Computed values

HSE06+SOC gives free holes in In2Se3 (indium(III) selenide) [Cc] a S (300 K, doping 1e+18 cm⁻³) of 475 uV/K, a S (300 K, doping 1e+19 cm⁻³) of 284 uV/K, a S (300 K, doping 1e+20 cm⁻³) of 130 uV/K and a S (300 K, doping 1e+21 cm⁻³) of 51 uV/K.